Simulation summary

Q: What does Boltzmann equation in the hybrid HSE06 give for CrVO4-type vanadium(III) phosphate?
A: The off-diagonal fraction κOD/κL at 300 K from phonon Boltzmann transport at the HSE06 level is 1.13 % and the mean ratio of phonon linewidth to phonon frequency at 300 K from the Boltzmann equation with HSE06 force constants is 0.91 %.

Task: estimate the HSE06 hybrid DFT result for Y2SiTe (space group R-3m) (remark: without scattering by electrons; metallic, and in good metals electrons carry most of the heat; the lattice part leaves out scattering by electrons, so may be too high).
Answer: κ_lat (a axis, 300 K, HSE06 BTE) 12.24 W/m-K, κL along b at 300 K (BTE, HSE06) 12.24 W/m-K, phonon thermal conductivity along c at 300 K from Boltzmann transport calculations with the HSE06 hybrid functional 12.98 W/m-K, mean lattice contribution to the thermal conductivity at 300 K with all elements monoisotopic (Boltzmann equation, HSE06) 13.18 W/m-K and maximum directional lattice thermal conductivity κ_lat at T = 300 K with the HSE06 hybrid functional 12.98 W/m-K

Q: What does HSE06 hybrid DFT give for dolomite calcium magnesium carbonate?
A: The theoretical direct gap Eg^dir is 7.73 eV, the mass per unit volume is 2.85 g/cm³ and the E_hull (compound itself excluded from the hull) is -4 meV/atom.
Experimentally, CaMg(CO3)2 (R-3) has a density of 2.872 g/cm³.

Q: What does HSE06 hybrid DFT give for ordered Sr0.25Ca0.75O (space group Cmmm) (temperature: 300, grain: 20)?
A: The phonon thermal conductivity along c at 300 K from Boltzmann transport calculations with the HSE06 hybrid functional is 10.12 W/m-K.

Q: What does r2SCAN meta-GGA give for Cd4BeS5 (space group I-4)?
A: The shear modulus of elasticity is 23 GPa and the Young's modulus E is 62 GPa.

Q: What does r2SCAN meta-GGA give for GaSiO3 (space group P-31m)?
A: The theoretical direct gap Eg^dir is 4.58 eV.

Q: What does r2SCAN meta-GGA give for TaZn2Al (space group P4/mmm)?
A: The K0 is 145 GPa.

Q: What does Boltzmann transport at a constant relaxation time (r²SCAN's bands fitted to HSE06's, with spin-orbit coupling) give for BiZn2VO6 (space group P-1) (temperature: 900, bands: hse06, doping: 19)?
A: The thermopower at n = 10¹⁹ cm⁻³ and T = 900 K within the constant scattering time approximation is -612 μV K⁻¹, the conductivity mass of electrons (n = 10¹⁹ cm⁻³, T = 900 K) is 6.33 m0, the electron Fermi-surface complexity factor (carrier density 10¹⁹ cm⁻³, T = 900 K) is 0.5, the power factor S²σ at optimal electron doping at 900 K for a relaxation time of 10 fs is 19.3 μW/(cm K²), the peak thermoelectric power factor (PF) for electrons along the most favorable axis at 900 K with a constant relaxation time of 10 fs is 38.1 μW/(cm K²) and the best-to-worst-axis S²σ ratio at 900 K, at the electron concentration that maximises the best-axis S²σ is 4.5.

Q: What does r2SCAN meta-GGA give for Ca2Zn17 (space group R-3m)?
A: The V/N is 15.8 Å^3/atom.

Q: What does r2SCAN meta-GGA give for Mg2SnGeN4 (space group Pmn21)?
A: The mass per unit volume is 4.82 g/cm³, the E_hull (compound itself excluded from the hull) is 19 meV/atom and the E_coh per atom is 4.31 eV per atom.

Task: estimate the AMSET without the carriers' screening of phonons (r²SCAN's bands fitted to HSE06's, with spin-orbit coupling) result for ordered Mg0.5Zn0.5O (space group Pna2_1) (temperature: 900, bands: hse06, carriers: electrons, doping: 19).
Answer: S (AMSET, ne = 10¹⁹ cm⁻³, T = 900 K) -280 μV K⁻¹, n-type PF_max at 900 K calculated with AMSET 2.7 μW/(cm K²), maximum n-type power factor along the best axis at 900 K (AMSET) 2.7 μW/(cm K²), ratio of the maximum n-type power factor along the best axis to the worst-axis power factor at the same carrier concentration (AMSET, 900 K) 1.0 and maximum n-type thermoelectric figure of merit at 900 K for an assumed κL 0.20

Task: estimate the Boltzmann equation in PET-OMat, on a structure that the potential relaxed and DFT didn't result for quadruple perovskite YCu3Cr4O12 (temperature: 300) (remark: without scattering by spins).
Answer: phononic thermal conductivity κph parallel to the crystallographic b axis at 300 K from the BTE with a machine learning potential (MLP) 5.90 W/m-K and lattice thermal conductivity along the c axis at 300 K (BTE, MLIP) 5.90 W/m-K